Calculated properties

We ran r2SCAN+rVV10 on C5H5Br2N [Pca21] (pressurized to 6 GPa) and found that its computed bandgap is 2.18 eV.